Simulation summary

At the DFT-HSE06 level, the vacancy-H pair (V(O)–H(i)) in monoclinic HfO2 (charge -2, spin 1/2, on the O site with 4 Hf at a mean 2.20 Å, about C1 symmetry, nucleus: Hf with 7 O at 2.05 to 2.33 Å and 1 H at 2.49 Å, 5.67 Å from the atom with the most spin) (remark: hardly checked against measurements for such a metal; the orbital term is left out, and may be large; the isotropic part lacks core polarization) shows a principal ¹⁷⁷Hf hyperfine value (smallest in size) of 11.2 MHz, a principal ¹⁷⁷Hf hyperfine value (middle in size) of 11.6 MHz and a principal ¹⁷⁷Hf hyperfine value (largest in size) of 12.0 MHz.